DFT results

With r²SCAN+rVV10, we obtain for a surface Ru atom (bonded to O and 9 Ru, and to Ti of the adsorbate; 1.2 Å below the adsorbate-free surface's top heavy atom) beside intact adsorbed TiBr4 on 0.25 ML O(hcp)/Ru(0001)-(2×2) (at a coverage of 0.99/nm²) (remark: partly dissociated, with a bond stretched by over 18%; at best metastable, as a reacted form is lower; a bond of the surface opens) a r(Ru-O) of 2.18 Å, a shortest Ru-Ru bond distance of 2.54 Å, a longest Ru-Ru bond distance of 2.76 Å and a surface–adsorbate Ru–Ti bond length of 2.63 Å.